Simulation summary

Compound  Space group  Method  Result
Sc8Ag2Zn  C2/m  r2SCAN  orbital-resolved DOS at EF for Sc 3d (eV⁻¹ per Sc atom) 0.48; orbital-resolved DOS at EF for Ag 4d (eV⁻¹ per Ag atom) 0.029; orbital-resolved DOS at EF for Zn 3d (eV⁻¹ per Zn atom) 0.016
W3Ru3Ir2  Pmmm  r2SCAN  ε2^inter(0.5 eV) 110; ε2^inter(0.75 eV) 82; ε2^inter(1 eV) 61; ε2^inter(1.25 eV) 47; ε2^inter(1.5 eV) 37; ε2^inter(2 eV) 37
potassium platinum sulfide (K3Pt2S4)  Cmcm  r2SCAN+rVV10  total magnetic moment per atom 0.1 Bohr magnetons per atom
Rb2PbSnCl6  P21/c  r2SCAN+rVV10  atomic volume 32 Å3/atom